Simulation summary

When amorphous Si–Ca–O–N (25.2 at.% Si, 15.5 at.% Ca, 46.3 at.% O and 13.1 at.% N) is calculated with r²SCAN+rVV10 (remark: a learned potential made the glass), the average Born effective charge of Ca is 2.36 e, the average Born effective charge of N is -2.13 e, the average Born effective charge of O is -1.85 e and the average Born effective charge of Si is 3.06 e.
When amorphous Al–Hf–Sr–O (20.6 at.% Al, 15 at.% Hf, 1.9 at.% Sr and 62.6 at.% O) is calculated with r²SCAN+rVV10 (remark: a learned potential made the glass), the average Born effective charge of Al is 2.87 e, the average Born effective charge of Hf is 4.66 e, the average Born effective charge of O is -2.14 e and the average Born effective charge of Sr is 2.61 e.
When amorphous Ta–Zr–O (21.2 at.% Ta, 8.6 at.% Zr and 70.2 at.% O) is calculated with r²SCAN+rVV10 (remark: a learned potential made the glass), the average Born effective charge of O is -2.51 e, the average Born effective charge of Ta is 6.11 e and the average Born effective charge of Zr is 5.42 e.
When amorphous La–Al–O–N (27.6 at.% La, 14.2 at.% Al, 48.8 at.% O and 9.3 at.% N) is calculated with r²SCAN+rVV10 (remark: a learned potential made the glass), the average Born effective charge of Al is 2.54 e, the average Born effective charge of La is 4.01 e, the average Born effective charge of N is -2.77 e and the average Born effective charge of O is -2.47 e.
When amorphous InSiTe (atomic ratio In:Si:Te = 12:35:53) is calculated with r²SCAN+rVV10 (remark: a learned potential made the glass), the average Born effective charge of In is 2.48 e, the average Born effective charge of Si is 1.15 e and the average Born effective charge of Te is -1.31 e.
When amorphous Al61Ca17B14Si8 oxide is calculated with r²SCAN+rVV10 (remark: a learned potential made the glass), the average Born effective charge of Al is 2.67 e, the average Born effective charge of B is 2.13 e, the average Born effective charge of Ca is 2.36 e, the average Born effective charge of O is -1.77 e and the average Born effective charge of Si is 3.03 e.
We ran r²SCAN+rVV10 on amorphous Hf–Y–O (31.6 at.% Hf, 2 at.% Y and 66.3 at.% O) (remark: a learned potential made the glass) and found that its average Born effective charge of Hf is 4.96 e, its average Born effective charge of O is -2.49 e and its average Born effective charge of Y is 3.95 e.
When amorphous Al73Mg27 oxide is calculated with r²SCAN+rVV10 (remark: a learned potential made the glass), the average Born effective charge of Al is 2.64 e, the average Born effective charge of Mg is 2.01 e and the average Born effective charge of O is -1.81 e.
When amorphous Sn–Ga–W–O (19.5 at.% Sn, 10.1 at.% Ga, 4 at.% W and 66.3 at.% O) is calculated with r²SCAN+rVV10 (remark: a learned potential made the glass), the average Born effective charge of Ga is 3.17 e, the average Born effective charge of O is -2.08 e, the average Born effective charge of Sn is 4.22 e and the average Born effective charge of W is 5.61 e.
When amorphous Si–Ca–La–O (22.6 at.% Si, 7.4 at.% Ca, 7 at.% La and 63 at.% O) is calculated with r²SCAN+rVV10 (remark: a learned potential made the glass), the average Born effective charge of Ca is 2.40 e, the average Born effective charge of La is 3.89 e, the average Born effective charge of O is -1.85 e and the average Born effective charge of Si is 3.18 e.
We ran r²SCAN+rVV10 on amorphous Ge48Se52 (remark: a learned potential made the glass) and found that its average Born effective charge of Ge is 2.09 e and its average Born effective charge of Se is -1.92 e.
We ran r²SCAN+rVV10 on amorphous SiC:H (31 at.% Si, 38 at.% C and 31 at.% H, 2.325 g/cm3) (remark: a learned potential made the glass) and found that its average Born effective charge of C is -1.97 e, its average Born effective charge of H is -0.11 e and its average Born effective charge of Si is 2.50 e.